Pd₇SnP₂ (Fmmm) / PBEsol (remark: doubtful: it relaxed to a cell whose proportions differ from the given one's by over 8%) / formation energy per atom: -0.56 eV per atom
Nb₃MoN₄ (Amm2) / AM05 / density of electronic states g(E) within roughly 0.4 eV on either side of the Fermi level: 0.300 states/eV per atom
AgAlO2 (Pna21), Fe substituting for Al, 1 in 8 / PBEsol / total spin moment ms of the cell: 5 μB / maximum local spin moment: 3.651 μB
SrCuO₆I(112̄0) surface (P312), 7.7 Å slab / r2SCAN / γ_surf: 1.20 J m⁻²
stannite Cu₂HgSnS₄, substitutional cadmium on the mercury site (Cd_Hg), sublattice concentration 1/4 / r2SCAN / substitutional energy: -1.15 eV
WSTe (P6₃mc), freestanding sheet, 2L / HSE06@PBE / calculated Eg: 0.58 eV
CrRh4 (I4/m) / PBEsol / c13: 187.3 GPa / c33: 391.0 GPa / c44: 205.2 GPa / maximum local spin moment: 1.530 μB / Hill-averaged Poisson ratio: 0.244 / isotropic aggregate VP: 6.357 km/s
WHfSiGe3 (C2) / r2SCAN / calculated Eg: 0.00 eV